Simulation summary

Task: estimate the r²SCAN+rVV10 result for the neutral V(S) defect in CdSc₂SeS₃ [R3̄m] (S-rich).
Answer: E_f 3.52 eV

Task: estimate the r2SCAN result for the neutral V(Mn) defect in MnRh₂Ga₃ [P3̄m1] (Mn-rich).
Answer: E_f -0.56 eV

Task: estimate the r2SCAN result for the neutral V(Ir) defect in Ir₁₉Al₁₄Si₂₈ [I4/mmm] (Ir-rich).
Answer: E_f -0.44 eV

Q: What does r²SCAN+rVV10 give for the neutral V(Sb) defect in BaSb₂Te₄ [Cmcm] (Sb-rich)?
A: The E_f is 1.21 eV.

Q: What does r2SCAN give for the neutral V(N) defect in Si₁₅O₈N₁₄ [Cc] (N-rich)?
A: The E_f is 5.26 eV.

Q: What does r2SCAN give for the neutral V(O) defect in Na₂HfMoO₆ [P2₁/c] (O-rich)?
A: The E_f is 3.82 eV.

Task: estimate the r2SCAN result for the neutral V(Ni) defect in Ni₂Si₃ [P6₃/mmc] (Ni-rich).
Answer: E_f 2.22 eV

Q: What does r²SCAN+rVV10 give for a neutral Ag vacancy in La3AgSb2Te2 [I212121] (Ag-rich)?
A: The E_f is -0.09 eV.

Q: What does r2SCAN give for the neutral V(N) defect in Mo₂₄N₁₃ [Pm] (N-rich)?
A: The E_f is 0.34 eV.

Task: estimate the r2SCAN result for the neutral v(O) defect in CaCu₅V₂O₁₂ [C2] (O-rich).
Answer: E_f 0.93 eV

Task: estimate the LDA result for the neutral V(In) defect in ZrAuIn [F4̄3m] (In-rich).
Answer: E_f 4.04 eV

Task: estimate the r²SCAN+U result for the neutral V(O) defect in potassium jarosite (KFe₃(SO₄)₂(OH)₆) (O-rich).
Answer: E_f 3.07 eV

Q: What does r2SCAN give for the neutral V(O) defect in Dy₃Al₅O₁₂ garnet (O-rich)?
A: The E_f is 7.00 eV.

Q: What does r²SCAN+rVV10 give for the neutral V(S) defect in Ca₄Mg₂Sb₂S₃ [P3̄m1] (S-rich)?
A: The E_f is 5.32 eV.

Task: estimate the r2SCAN result for the neutral V(Cu) defect in CuZnSiP₅ [I4̄] (Cu-rich).
Answer: E_f 1.58 eV

Q: What does r2SCAN give for the neutral V(N) defect in Be₄TiN₄ [P2/c] (N-rich)?
A: The E_f is 3.34 eV.

Q: What does r2SCAN give for the neutral v(O) defect in VW₄O₁₂ [Immm] (O-rich)?
A: The E_f is 4.91 eV.